With r2SCAN, we obtain for TiV2C3 (C2/m) an EFG V_zz (Ti) of 0.44 ×10²¹ V/m², a titanium electric field gradient (EFG) asymmetry parameter of 0.39, a Ti quadrupolar coupling magnitude of 2.64 MHz and a highest Ti NQR frequency of 0.557 MHz. With r2SCAN, we obtain for Cr3Mn3Ni16Si7 (R3m) an EFG V_zz (Cr) of 2.35 ×10²¹ V/m², a chromium electric field gradient (EFG) asymmetry parameter of 0.01, a Cr quadrupolar coupling magnitude of 8.51 MHz, a highest Cr NQR frequency of 4.25 MHz, an EFG V_zz (Mn) of 2.81 ×10²¹ V/m² and a manganese electric field gradient (EFG) asymmetry parameter of 0.00. With r2SCAN, we obtain for DyRh3B2 (P6/mmm) an EFG V_zz (Rh) of 6.62 ×10²¹ V/m², a rhodium electric field gradient (EFG) asymmetry parameter of 0.75, an EFG V_zz (B) of -0.42 ×10²¹ V/m², a boron electric field gradient (EFG) asymmetry parameter of 0.00, a B quadrupolar coupling magnitude of 0.412 MHz and a highest B NQR frequency of 0.206 MHz. Calculations on RbSnPSe4 (P21/m) with r²SCAN+rVV10 yield an EFG V_zz (P) of 0.76 ×10²¹ V/m² and a phosphorus electric field gradient (EFG) asymmetry parameter of 0.07. With r2SCAN, we obtain for Sr2Ni16Ga (R3m) an EFG V_zz (Ga) of 0.35 ×10²¹ V/m², a gallium electric field gradient (EFG) asymmetry parameter of 0.00, a Ga quadrupolar coupling magnitude of 1.46 MHz and a highest Ga NQR frequency of 0.732 MHz. Calculations on KMnScS3 (Cmcm) with r2SCAN yield an EFG V_zz (K) of 0.90 ×10²¹ V/m², a potassium electric field gradient (EFG) asymmetry parameter of 0.53, a K quadrupolar coupling magnitude of 1.31 MHz, a highest K NQR frequency of 0.686 MHz, an EFG V_zz (Mn) of -3.19 ×10²¹ V/m² and a manganese electric field gradient (EFG) asymmetry parameter of 0.10. With r2SCAN, we obtain for ordered Zr0.2Ti0.8Mn (P4/mmm) an EFG V_zz (Zr) of -6.37 ×10²¹ V/m², a zirconium electric field gradient (EFG) asymmetry parameter of 0.00, a Zr quadrupolar coupling magnitude of 27.1 MHz and a highest Zr NQR frequency of 8.13 MHz. Calculations on KBCl4 (P21/m) with r²SCAN+rVV10 yield an EFG V_zz (K) of -0.74 ×10²¹ V/m², a potassium electric field gradient (EFG) asymmetry parameter of 0.77, a K quadrupolar coupling magnitude of 1.08 MHz, a highest K NQR frequency of 0.591 MHz, an EFG V_zz (B) of 0.017 ×10²¹ V/m² and a boron electric field gradient (EFG) asymmetry parameter of 0.10. Calculations on C14H16O3S (P-1) with r²SCAN+rVV10 yield an EFG V_zz (S) of -27.2 ×10²¹ V/m², a sulfur electric field gradient (EFG) asymmetry parameter of 0.62, a S quadrupolar coupling magnitude of 45.6 MHz and a highest S NQR frequency of 24.2 MHz. With r2SCAN, we obtain for In2GaSn2 (C2/m) an EFG V_zz (In) of 5.38 ×10²¹ V/m², an indium electric field gradient (EFG) asymmetry parameter of 0.60, an In quadrupolar coupling magnitude of 100 MHz, a highest In NQR frequency of 16.3 MHz, an EFG V_zz (Ga) of -2.88 ×10²¹ V/m² and a gallium electric field gradient (EFG) asymmetry parameter of 0.23. Calculations on Rb2U3ZrO12 (R-3m) with r2SCAN yield an EFG V_zz (Zr) of 1.53 ×10²¹ V/m², a zirconium electric field gradient (EFG) asymmetry parameter of 0.00, a Zr quadrupolar coupling magnitude of 6.49 MHz and a highest Zr NQR frequency of 1.95 MHz. With r2SCAN, we obtain for La2Rh5Zn2Bi (P4/mbm) an EFG V_zz (La) of 9.50 ×10²¹ V/m², a lanthanum electric field gradient (EFG) asymmetry parameter of 0.86, a La quadrupolar coupling magnitude of 47.3 MHz, a highest La NQR frequency of 9.34 MHz, an EFG V_zz (Zn) of -7.20 ×10²¹ V/m² and a zinc electric field gradient (EFG) asymmetry parameter of 0.17. With r²SCAN+rVV10, we obtain for C12H8Cu2N4S3 (P2/c) an EFG V_zz (Cu) of -6.36 ×10²¹ V/m², a copper electric field gradient (EFG) asymmetry parameter of 0.52, a Cu quadrupolar coupling magnitude of 33.8 MHz and a highest Cu NQR frequency of 17.7 MHz. With r2SCAN, we obtain for BaZr3N4 (P63/mmc) an EFG V_zz (Ba) of -36.2 ×10²¹ V/m², a barium electric field gradient (EFG) asymmetry parameter of 0.00, a Ba quadrupolar coupling magnitude of 206 MHz and a highest Ba NQR frequency of 103 MHz. Calculations on CaMn7O12 (Im-3) with r²SCAN+U yield an EFG V_zz (Ca) of 0.00 ×10²¹ V/m², an EFG V_zz (O) of -7.85 ×10²¹ V/m², an oxygen electric field gradient (EFG) asymmetry parameter of 0.58, an O quadrupolar coupling magnitude of 4.86 MHz and a highest O NQR frequency of 1.38 MHz. With r2SCAN, we obtain for TaV5C4 (C2/m) an EFG V_zz (Ta) of -3.66 ×10²¹ V/m², a tantalum electric field gradient (EFG) asymmetry parameter of 0.80, a Ta quadrupolar coupling magnitude of 280 MHz and a highest Ta NQR frequency of 55.9 MHz. With r²SCAN+U, we obtain for CsTl2UCl6 (R3) an EFG V_zz (Cs) of 3.92 ×10²¹ V/m², a cesium electric field gradient (EFG) asymmetry parameter of 0.00, a Cs quadrupolar coupling magnitude of 0.325 MHz and a highest Cs NQR frequency of 0.070 MHz. Calculations on Sr2ScNpO6 (P21/c) with r²SCAN+U yield an EFG V_zz (Sr) of -4.85 ×10²¹ V/m², a strontium electric field gradient (EFG) asymmetry parameter of 0.35, a Sr quadrupolar coupling magnitude of 35.8 MHz, a highest Sr NQR frequency of 5.90 MHz, an EFG V_zz (Sc) of 0.53 ×10²¹ V/m² and a scandium electric field gradient (EFG) asymmetry parameter of 0.18. With r2SCAN, we obtain for Ca2BiScO6 (P21/c) an EFG V_zz (Ca) of -2.70 ×10²¹ V/m², a calcium electric field gradient (EFG) asymmetry parameter of 0.41, a Ca quadrupolar coupling magnitude of 2.67 MHz, a highest Ca NQR frequency of 0.562 MHz, an EFG V_zz (Bi) of 5.01 ×10²¹ V/m² and a bismuth electric field gradient (EFG) asymmetry parameter of 0.88. Calculations on Nd2MgIrO6 (P21/c) with r2SCAN yield an EFG V_zz (Mg) of 0.69 ×10²¹ V/m², a magnesium electric field gradient (EFG) asymmetry parameter of 0.22, a Mg quadrupolar coupling magnitude of 3.34 MHz and a highest Mg NQR frequency of 0.992 MHz. With r2SCAN, we obtain for CaCuZnGa2 (I-4m2) an EFG V_zz (Ca) of 0.55 ×10²¹ V/m², a calcium electric field gradient (EFG) asymmetry parameter of 0.00, a Ca quadrupolar coupling magnitude of 0.540 MHz, a highest Ca NQR frequency of 0.116 MHz, an EFG V_zz (Cu) of -0.14 ×10²¹ V/m² and a copper electric field gradient (EFG) asymmetry parameter of 0.00. With r2SCAN, we obtain for LaTiSi3 (P63/mmc) an EFG V_zz (La) of 3.01 ×10²¹ V/m², a lanthanum electric field gradient (EFG) asymmetry parameter of 0.00, a La quadrupolar coupling magnitude of 15.0 MHz, a highest La NQR frequency of 3.21 MHz, an EFG V_zz (Ti) of -2.47 ×10²¹ V/m² and a titanium electric field gradient (EFG) asymmetry parameter of 0.00. Calculations on CuNiTe4 (C2/m) with r2SCAN yield an EFG V_zz (Cu) of -1.87 ×10²¹ V/m², a copper electric field gradient (EFG) asymmetry parameter of 0.20, a Cu quadrupolar coupling magnitude of 9.95 MHz, a highest Cu NQR frequency of 5.01 MHz, an EFG V_zz (Ni) of -0.51 ×10²¹ V/m² and a nickel electric field gradient (EFG) asymmetry parameter of 0.02. With r2SCAN, we obtain for Hf2Fe2Si2C (C2/m) an EFG V_zz (Hf) of -1.94 ×10²¹ V/m², a hafnium electric field gradient (EFG) asymmetry parameter of 0.43, a Hf quadrupolar coupling magnitude of 158 MHz, a highest Hf NQR frequency of 33.1 MHz, an EFG V_zz (Fe) of -1.97 ×10²¹ V/m² and an iron electric field gradient (EFG) asymmetry parameter of 0.93. Calculations on La2Y3Sn4 (P21/c) with r2SCAN yield an EFG V_zz (La) of -2.91 ×10²¹ V/m², a lanthanum electric field gradient (EFG) asymmetry parameter of 0.78, a La quadrupolar coupling magnitude of 14.5 MHz and a highest La NQR frequency of 2.90 MHz. With r²SCAN+U, we obtain for Rb2KPu3O12 (R-3m) an EFG V_zz (Rb) of -0.46 ×10²¹ V/m², a rubidium electric field gradient (EFG) asymmetry parameter of 0.01, a Rb quadrupolar coupling magnitude of 1.50 MHz, a highest Rb NQR frequency of 0.750 MHz, an EFG V_zz (K) of 0.21 ×10²¹ V/m² and a potassium electric field gradient (EFG) asymmetry parameter of 0.00. With r2SCAN, we obtain for TiPd3 (P63/mmc) an EFG V_zz (Ti) of -2.00 ×10²¹ V/m², a titanium electric field gradient (EFG) asymmetry parameter of 0.00, a Ti quadrupolar coupling magnitude of 11.9 MHz, a highest Ti NQR frequency of 2.56 MHz, an EFG V_zz (Pd) of 6.29 ×10²¹ V/m² and a palladium electric field gradient (EFG) asymmetry parameter of 0.05. With r²SCAN+rVV10, we obtain for RhGe2Te2Se2 (C2/m) an EFG V_zz (Te) of 24.2 ×10²¹ V/m², a tellurium electric field gradient (EFG) asymmetry parameter of 0.43, an EFG V_zz (Se) of -20.8 ×10²¹ V/m² and a selenium electric field gradient (EFG) asymmetry parameter of 0.46. Calculations on Hf6MnIr5 (Immm) with r2SCAN yield an EFG V_zz (Mn) of 0.98 ×10²¹ V/m², a manganese electric field gradient (EFG) asymmetry parameter of 0.94, a Mn quadrupolar coupling magnitude of 7.79 MHz and a highest Mn NQR frequency of 2.08 MHz. With r²SCAN+rVV10, we obtain for Ca3MgI2Br6 (C2/m) an EFG V_zz (Mg) of -0.79 ×10²¹ V/m², a magnesium electric field gradient (EFG) asymmetry parameter of 0.27, a Mg quadrupolar coupling magnitude of 3.82 MHz, a highest Mg NQR frequency of 1.13 MHz, an EFG V_zz (I) of 15.3 ×10²¹ V/m² and an iodine electric field gradient (EFG) asymmetry parameter of 0.85. With r2SCAN, we obtain for ordered Cs0.4Rb0.6F (C2/m) an EFG V_zz (Cs) of 1.37 ×10²¹ V/m², a cesium electric field gradient (EFG) asymmetry parameter of 0.36, a Cs quadrupolar coupling magnitude of 0.113 MHz and a highest Cs NQR frequency of 0.024 MHz. With r²SCAN+rVV10, we obtain for AgPd2Te4 (Fd-3m) an EFG V_zz (Ag) of 0.00 ×10²¹ V/m², an EFG V_zz (Pd) of -2.47 ×10²¹ V/m², a palladium electric field gradient (EFG) asymmetry parameter of 0.00, a Pd quadrupolar coupling magnitude of 39.4 MHz, a highest Pd NQR frequency of 11.8 MHz and an EFG V_zz (Te) of -0.21 ×10²¹ V/m².